LDA predicts that P substituting for S (next to 1 Hf and 2 Zr) in HfZr3S4Se4 (space group P3) (1 in 12) (remark: doubtful: it includes the strain energy of another functional's geometry) has a substitutional energy of 2.30 eV.
r2SCAN predicts that Al on the Pt site (AlPt) in In₃Pt₂ (space group P-3m1, trigonal) (substitution level 1/12) (remark: doubtful) has a substitutional energy of 1.92 eV.
PET-OMat-S (machine-learned potential) predicts that Fe on the Ru site (FeRu) in RuTaP (space group Pnma, orthorhombic) (substitution level 1/8) has a substitutional energy of -0.05 eV.
PET-OMAD-S (machine-learned potential) predicts that In on the Ir site (InIr) (site 1 of 3) in NiIr₄La₂Ge₃ (space group P-4m2, tetragonal) (substitution level 1/12) has a substitutional energy of 1.38 eV.
SevenNet-l3i5 (machine-learned potential) gives Be on the Cu site (BeCu) (site 1 of 2) in Nb₂Cu₃O₈ (space group P-1, triclinic) (substitution level 1/6) (remark: not the ground state) a substitutional energy of -3.35 eV.
PET-OMAD-S (machine-learned potential) gives Sb on the Ge site (SbGe) (4-fold site) in SnCu₄Ba₂Ge₃ (space group C222, orthorhombic) (substitution level 1/9) a substitutional energy of -0.37 eV.
r2SCAN-L predicts that Os substituting for Ru in PdRuF6 (space group R-3) (1 in 4) (remark: doubtful: it includes the strain energy of another functional's geometry) has a substitutional energy of 0.66 eV.
HSE06 predicts that In on the Co site (InCo) in Co₂Ta (space group Fd-3m, cubic) (substitution level 1/16) (remark: doubtful) has a substitutional energy of 0.14 eV.
HSE06 gives B on the C site (BC) in Mo₃Nb₃CN₅ (space group P3m1, trigonal) (substitution level 1/4) a substitutional energy of 0.02 eV.
r2SCAN gives Ge on the Bi site (GeBi) in BiLaRb₂Se₄ (space group P2/m, monoclinic) (substitution level 1/4) a substitutional energy of 1.83 eV.
r2SCAN+rVV10 gives Ag on the Ru site (AgRu) in WC-type RuB (substitution level 1/18) (remark: doubtful) a substitutional energy of 3.75 eV.
PBEsol gives Re on the Hf site (ReHf) in rock-salt HfC (space group Fm-3m, cubic) (substitution level 1/16) a substitutional energy of 3.12 eV.